{"formula": "reaction HI* → H* + I* on Rh(111) precovered with 1.3 hfac per nm²", "case": "1.57 nm² cell, hfac: hexafluoroacetylacetonate", "xc": "RPBE//rev-vdW-DF2", "remark": "not checked against measurements", "reaction energy with each species adsorbed separately [eV]": -1.72}
{"formula": "zinc-blende indium phosphide", "case": "Be_{In}-O_{P} pair, charge +2, Cs symmetry, local vibrational mode: the highest of 8 found about its light atoms, shared by the defect's Be and O", "xc": "DFT-r2SCAN", "harmonic wavenumber shift Δν on substituting ¹⁸O for ¹⁶O at the defect's oxygen site [1/cm]": -32.4}
{"formula": "the reaction Ru(C6H6)(tmm)* → Ru(tmm)* + C6H6* on Ru(0001) precovered with 10.1 O per nm²", "case": "1.59 nm² cell, tmm: trimethylenemethane", "xc": "optB88-vdW//rev-vdW-DF2", "remark": "the same calculation in rev-vdW-DF2 missed its lab check on clean surfaces' barriers; the path may rise further; only an estimate, as no saddle converged", "activation energy from the adsorbed reactant [eV]": 0.59, "TS energy vs. gas-phase reactant [eV]": -0.62}
{"formula": "bare Mo(110)", "case": "F atom (bonded to C, and to Mo of the surface) of intact adsorbed CH3F, coverage 0.89 per nm²", "xc": "PBEsol ΔSCF on r2SCAN+rVV10 geometries", "remark": "its lab check passed, but had no case like this", "F 1s core-level binding energy relative to EF (calibrated against one experimental peak) [eV]": 686.79}
{"formula": "a-In-Zn-O (cation ratio In:Zn = 2:1)", "case": "O atom (bonded to 2 In and 2 Zn; 2.79 Å from the defect) at an O vacancy (charge 0; the missing O was bonded to 3 In; nearest metals In at 1.6 Å, In at 2.0 Å, In at 2.1 Å, Zn at 3.6 Å and Zn at 3.6 Å)", "xc": "HSE06 on r2SCAN geometries", "remark": "such values missed their lab check; a learned potential made the glass; the sign means little, as η is near 1", "¹⁷O C_Q [MHz]": 1.91}
{"formula": "B-substituted NiAl(100) (Al-terminated, one Al → B, site depth 2.9 Å)", "xc": "RPBE on rescaled rev-vdW-DF2 geometries", "remark": "the same calculation in rev-vdW-DF2 missed its lab check on pure metals; the clean slab may be magnetic", "ΔE for host + BH3(g) → host with B in place of one Al + 3/2 H2(g) + Al(s) [eV]": 1.16}
{"formula": "amorphous Ga-Zn oxide (Ga:Zn = 1:5)", "case": "O atom (bonded to 1 Ga and 2 Zn; 2.86 Å from the defect) at an O vacancy holding two H (charge +2; as one H on metal and a hydroxyl; the missing O was bonded to 4 Zn; nearest metals Zn at 1.9 Å, Zn at 1.9 Å, Zn at 2.3 Å, Zn at 2.9 Å and Zn at 3.1 Å)", "xc": "DFT-r2SCAN", "remark": "such values missed their lab check; a learned potential made the glass", "¹⁷O C_Q [MHz]": 3.78, "EFG asymmetry parameter η": 0.75}
{"formula": "o-hafnium oxide", "sg": "Pca2_1", "case": "La_{Hf}-Ta_{Hf} pair, charge -3, spin 1/2, about C1 symmetry, nucleus: Hf with 7 O at 2.05 to 2.20 Å, 3.44 Å from the atom with the most spin", "xc": "DFT-HSE06", "remark": "hardly checked against measurements for such a metal; the electron may be partly the host's own; the isotropic part lacks core polarization", "Hf-177 isotropic HFCC [MHz]": 30.6, "¹⁷⁷Hf anisotropic hyperfine parameter b (A∥ = a + 2b) [MHz]": -0.66}